Calculated properties

When the monoclinic ZnSb$_2$ (001) surface in P2$_1$/c (8.6 Å thick) is calculated with DFT-HSE06, the calculated energy band gap is 1.17 eV.
When monoclinic Tl$_2$CSe$_3$ in C2/c is calculated with revPBE0, the calculated energy band gap is 2.70 eV.
When the tetragonal Mg$_3$La$_4$Ge (110) surface in P4/mmm (8.3 Å thick) is calculated with HSE12s, the calculated energy band gap is 0.00 eV.
We ran HISS on CaGeO3 perovskite in Pnma and found that its calculated energy band gap is 4.85 eV.
When the rhombohedral ZrV$_3$C$_4$ (11$\bar{2}$0) surface in R$\bar{3}$m (6.0 Å thick) is calculated with HSE12s, the calculated energy band gap is 0.00 eV.
When the tetragonal Sc$_3$BiTe$_2$ (110) surface in I4/mmm (11.7 Å thick) is calculated with HSEsol, the calculated energy band gap is 0.00 eV.
We ran HISS+SOC on the triclinic Pb$_7$S$_2$Se$_2$Te$_3$ (110) surface in P$\bar{1}$ (8.5 Å thick) and found that its calculated energy band gap is 1.00 eV.
When the tetragonal HfZrAuAg (110) surface in P4mm (4.9 Å thick) is calculated with HSEsol, the calculated energy band gap is 0.00 eV.
We ran DFT-HSE06 on monoclinic SnGeSeS in Pc and found that its calculated energy band gap is 1.23 eV.
When monoclinic Ba$_2$CaB$_2$S$_6$ in C2/m is calculated with MS2, the calculated energy band gap is 2.54 eV.
When orthorhombic InMnF$_3$ in Ama2 is calculated with DFT-HSE06 (remark: not the ground state), the calculated energy band gap is 3.15 eV.
We ran AM05 on the monoclinic KAuS$_3$ (001) surface in C2/c (3.4 Å thick) and found that its calculated energy band gap is 2.33 eV.